Calculated properties

crystal; symmetry; system; functional; result
epsilon-Ag₃Sn; -; (1 0 0) surface, 7.3 Å slab; r2SCAN+rVV10; N(E) within ~0.2 eV of E_F 0.303 states/eV per atom
Fe3Co; Immm; (010) surface, 4.0 Å film; DFT (PBEsol); "N(E) within ~0.2 eV of E_F 1.050 states/eV per atom; spin polarisation near the Fermi level -51.06 %; maximum local spin moment 2.663 μB"
TaWO₄; No. 65; -; DFT-LDA; N(E) within ~0.2 eV of E_F 0.438 states/eV per atom
Fe₂C (diiron carbide); No. 58; (0 0 1) surface, 4.2 Å slab; DFT (PBEsol); "N(E) within ~0.2 eV of E_F 1.023 states/eV per atom; spin polarisation near the Fermi level -59.32 %; maximum local spin moment 2.151 μB"